Calculated properties

Crystal & Symmetry & System & Method & Remark & Result \\
\hline
tetragonal TiCo₃Al₂ & P4/mmm & - & MS1 & - & density of states within about 0.2 eV of the Fermi level 0.410 states/eV per atom; spin polarisation near the Fermi level 63.27 %; largest spin moment on one atom 0.758 μB \\
hexagonal WAs₂ & P6₄22 & same cell size and shape as TaAs₂ & r²SCAN & doubtful & density of states within about 0.2 eV of the Fermi level 0.602 states/eV per atom \\
tetragonal IrAlCu₂ & P4mm & - & HSE06 & - & density of states within about 0.2 eV of the Fermi level 0.231 states/eV per atom; mean Fermi velocity 7.897 10⁵ m/s \\
orthorhombic Ba₂Au₃Ge & Pmm2 & - & r²SCAN & - & density of states within about 0.2 eV of the Fermi level 0.511 states/eV per atom; shear modulus (Hill average) 18.55 GPa; Young's modulus (Hill average) 49.66 GPa; Poisson's ratio (Hill average) 0.339; longitudinal speed of sound in a polycrystal 2.875 km/s; transverse speed of sound in a polycrystal 1.419 km/s \\
monoclinic Ca₂HfNbSb₄ & P2/m & - & r²SCAN & - & density of states within about 0.2 eV of the Fermi level 0.525 states/eV per atom \\
rhombohedral Mg₄RhPd₂Au & R-3m & +2% [0001] uniaxial strain, lateral dimensions fixed & r²SCAN & - & density of states within about 0.2 eV of the Fermi level 0.405 states/eV per atom; energy relative to the unstrained cell 3.528 meV/atom; uniaxial stress, positive in tension 3.488 GPa \\
orthorhombic Sc₂Co₂MnCuGe₄ & C222 & - & SCAN & - & density of states within about 0.2 eV of the Fermi level 0.402 states/eV per atom; spin polarisation near the Fermi level -9.10 %; largest spin moment on one atom 3.429 μB \\
monoclinic PbO₂ & C2/m & under 12 GPa pressure & r²SCAN & - & density of states within about 0.2 eV of the Fermi level 0.166 states/eV per atom \\